## aqueous conversion of [CeCl(OH)(H2O)6]²⁺ (dodecahedral, singlet) to [CeCl(OH)(H2O)5]²⁺ (capped trigonal prismatic, singlet), balanced by liquid water
r2SCAN-D4/SMD//B3LYP-D4 with no outer waters results
remark: not checked against measurements
standard Gibbs energy change at 25 °C: 9.9 kJ/mol

## 5-monolayer WSe<sub>2</sub> film with AbA CaC AbA CaC AbA stacking order, sites lettered from the bottom, anions in capitals
HSE06-D3(BJ) on r2SCAN+rVV10 geometries results
remark: not checked against measurements
electrostatic potential step (vacuum above minus below): 0.0 mV
out-of-plane 2D polarization (positive upward): 0.000 pC/m

## amorphous InGaZnO<sub>4</sub>, O atom (bonded to 2 In and 1 Ga; 1.70 Å from the defect) at interstitial H (charge -1; as a hydroxyl; nearest metals Zn at 2.5 Å, Zn at 2.6 Å, In at 2.6 Å, In at 2.8 Å and Ga at 2.9 Å)
r2SCAN meta-GGA results
remark: such values missed their lab check; a learned potential made the glass; metals trap two of the electrons, and in HSE06 such forms are almost never as stable as charge +1; includes a lasting rearrangement of the glass
quadrupole coupling C_Q of ¹⁷O: 3.26 MHz
field-gradient asymmetry η: 0.44

## Ir4/Ag(111), unreacted with the surface
RPBE results
remark: the same calculation in r2SCAN+rVV10 missed its lab check
energy of the heaped or upright form less the flat-lying form: 1.14 eV

## BN in F-43m, Si on B's site next to interstitial H, charge 0, atom: B with 4 N at 1.57 to 1.60 Å, 1.6 Å from the defect
HSE06 ΔSCF on r2SCAN geometries results
remark: such values missed their lab check, which had only other elements
core-level B 1s binding-energy shift (relative to the perfect crystal): 0.29 eV

## the reaction SiBrI* → SiI* + Br* on Si-terminated NbSi2(10-12)
optB88-vdW//rev-vdW-DF2 results
remark: the same calculation in rev-vdW-DF2 missed its lab check
activation barrier from the adsorbed reactant: 0.13 eV

## anatase-phase TiO<sub>2</sub> with 1 Pb substituted for Ti and 1 O atom removed in a cell of 12 formula units, lowest arrangement found, stress-free, space group P1
r2SCAN+rVV10 results
remark: not checked against measurements; the anatase cell is partly reconstructed
mean bond length of Ti: 1.923 Å
shortest bond of Ti: 1.757 Å
effective coordination number of Ti: 5.4
largest displacement of Ti from its ideal site: 0.86 Å
mean bond length of Pb: 2.317 Å
shortest bond of Pb: 2.201 Å

## hydroxylated monoclinic HfO2(-111), with 2.3 terminal OH and 2.3 bridging OH per nm², reaction O-H* + AlMe2Cl → O-AlMeCl* + CH4 (first ligand exchange), 1.31 nm² cell
HSE06-D3(BJ)//r2SCAN+rVV10 results
remark: r2SCAN+rVV10 missed its lab check on barriers
activation barrier (from the adsorbed state): 0.69 eV
transition-state energy (relative to the separated reactants): -2.02 eV
reverse barrier (from the adsorbed products): 1.69 eV

## dissociation of adsorbed CH<sub>3</sub>CCH<sub>3</sub> into adsorbed CH<sub>3</sub>CCH<sub>2</sub> and H on the N/Ti-terminated TiN(100) surface
rev-vdW-DF2 results
C-H distance in the transition state (breaking bond): 1.72 Å
magnitude of the transition state's imaginary frequency (rigid slab): 820 cm-1
net Bader charge on the adsorbate in the transition state: -0.82 e
zero-point correction to the forward barrier: -0.22 eV

## vapor-phase ligand metathesis of MoO<sub>2</sub>Cl<sub>2</sub> with SiH(CH<sub>3</sub>)<sub>3</sub> giving MoH(O)<sub>2</sub>Cl and SiCl(CH<sub>3</sub>)<sub>3</sub>
PBE0-D3(BJ)//ωB97X-D3(BJ) results
remark: not checked against measurements
reaction enthalpy at 298 K: 15.9 kJ/mol

## tetragonal Mg<sub>2</sub>Ga<sub>5</sub> in I4/mmm, r2SCAN structure
r2SCAN + Boltzmann transport with a constant mean free path results
remark: this method missed its lab check
apparent carrier density from the size of the mean Hall coefficient at 295 K: 2.04 ×10²² cm⁻³
Hall mobility at 295 K per nm of mean free path: 1.57 cm²/(V s)

## bare Si(100), with buckled dimers (p(2×2)), etch step CF4(g) → CF3 (on 1 Si) + F (on 1 Si) (CF4 breaking its C-F bond), 1.18 nm² cell
r2SCAN+rVV10 results
zero-point correction to the activation barrier (from the adsorbed state): -0.05 eV
zero-point correction to the transition-state energy (relative to the separated reactants): -0.04 eV
zero-point correction to the adsorption energy before reaction: 0.01 eV
zero-point correction to the reaction energy (from the separated reactants to the product): -0.01 eV

## wurtzite-structure GaN containing 16.7 at.% zinc and 16.7 at.% hafnium relative to total cations, (0001) film at 0% biaxial strain, one quasi-random Ga32Zn8Hf8N48 cell, single domain
DFT-LDA results
remark: the same calculation in r2SCAN+rVV10 missed its lab check
piezoelectric constant d33,f of a clamped film (along its normal): 6.33 pm/V

## pristine Mo(110), reaction [C5H4N]* + Hf(NMe2)4 → NMe2* + [C5H4N]Hf(NMe2)3* (Hf(NMe2)4 = tetrakis(dimethylamido)hafnium) at a full inhibitor layer of pyridine (bound by pyridine → C5H4N* + ½ H2; 4.6 per nm²), 1.54 nm² cell, gas at 10 Pa
transition-state theory on r2SCAN+rVV10 results
remark: not checked against measurements; a structure isn't fully relaxed; from a constrained structure, not a true saddle; the final products' energy is unknown; with estimated vibrations
log10 of the net rate per site in s⁻¹, ignoring competing reactions (150 °C): -39.0
log10 of the net rate per site in s⁻¹, ignoring competing reactions (250 °C): -32.8
log10 of the net rate per site in s⁻¹, ignoring competing reactions (350 °C): -28.5

## the gas-phase reaction SiI3N(CH3)2 → SiIN(CH3)2 + I2
transition-state theory on PBE0-D3(BJ) with Lindemann falloff results
remark: the same calculation in ωB97M-V missed its lab check on main-group rates; the saddle lies below the separated products
log10 of the rate constant in s⁻¹ (300 °C, in 100 Pa of N2): -10.0

## the reaction Co(Cp)* → Co(cyclo[CCHCHCHCH])* + H* on Si-terminated CoSi2(111)
r2SCAN+rVV10//rev-vdW-DF2 results
remark: the same calculation in rev-vdW-DF2 missed its lab check
activation barrier from the adsorbed reactant: 1.92 eV

## gas-phase ion-pair formation e⁻ + AsH2(iPr) → AsH2⁻ + iPr⁺ + e⁻
PBE0-D3(BJ)//ωB97X-D3(BJ) results
remark: not checked against measurements
thermochemical threshold energy at 0 K: 8.57 eV

## BH3 adsorbed on bare RuAl(110), coverage 1.00 per nm², intact
rev-vdW-DF2 results
remark: the same calculation in r2SCAN+rVV10 missed its lab check; partly dissociated, with a bond stretched by over 18%
adsorption energy (against half a free B2H6 molecule): -1.64 eV

## a-HfSiO<sub>4</sub>, one H2O molecule, at one cell's bottleneck, in a ring of 2 Hf, 5 Si and 7 O atoms, centred 1.46 Å from the nearest atom of the undisturbed glass, closest contact H to O 1.60 Å
r2SCAN on r2SCAN+rVV10 geometries results
remark: not checked against measurements; a learned potential made the glass; for the intact gas, which may also react with the glass; a lower path may be missing
barrier to permeation (highest point of the easiest path through the glass, relative to the free gas): 0.89 eV
barrier to diffusion (highest point of the easiest path through the glass, relative to the lowest site): 2.04 eV

## gas-phase dissociative ionization e⁻ + MoPhCl5 → MoPhCl4⁺ (rearranged) + Cl + 2 e⁻
PBE0-D3(BJ)//ωB97X-D3(BJ) results
remark: not checked against measurements
thermochemical threshold energy at 0 K: 8.80 eV

## reaction Al(CH3CH(CH2)CH3)3(g) + RhH(PF3)4(g) → RhAl(s) + 3 CH3C(CH2)CH3(g) + 4 PF3(g) + 2 H2(g)
optB88-vdW//rev-vdW-DF2 results
remark: this method missed its lab check, putting depositions too far uphill
electronic reaction energy: 1.92 eV
reaction free energy with each gas at 1 bar (200 °C): -3.74 eV
reaction free energy with each gas at 1 bar (300 °C): -4.77 eV
reaction free energy with each gas at 1 bar (400 °C): -5.80 eV

## pristine Ru(0001), reaction RuO4 → RuO3* + O* at a full inhibitor layer of 2,2,6,6-tetramethyl-3,5-heptanedione (enol) (bound by Hthd → C11H19O2* + ½ H2; 1.9 per nm²), 1.57 nm² cell
rev-vdW-DF2//r2SCAN+rVV10 results
remark: not checked against measurements; other bonds change too; the inhibitors move aside, over an unknown barrier
reaction energy (from the separated reactants to the adsorbed products): -4.98 eV

## clean (0001) face of Al<sub>2</sub>O<sub>3</sub> in the alpha phase, Ta atom (in C8H24N4Ta; bonded to 4 N, and to O of the surface) of reacted Ta(NMe2)5 (split into C8H24N4Ta (on Al and O) and C2H6N (on Al)), coverage 0.73 per nm²
PBEsol ΔSCF on r2SCAN+rVV10 geometries results
remark: its lab check passed, but had no case like this; its calibration, in a metal, may not carry over; other products may be lower; less sure, as electrons probably drifted into a level that the hole pulls down; less sure for a transition metal in a compound
core-level Ta 4f7/2 binding energy (from the vacuum level of the adsorbate-free surface, calibrated to one measured line): 30.46 eV

## 3C-silicon carbide in F-43m, point defect K<sub>C</sub>
DD-RSH-CAM results
remark: this charge state isn't settled
distance from the K atom to its nearest neighbour, Si (charge +4): 2.57 Å
displacement of the K atom from the lattice site (charge +4): 0.05 Å
distance from the K atom to its nearest neighbour, Si (charge +3): 2.59 Å
displacement of the K atom from the lattice site (charge +3): 0.07 Å
distance from the K atom to its nearest neighbour, Si (charge +2): 2.61 Å
displacement of the K atom from the lattice site (charge +2): 0.07 Å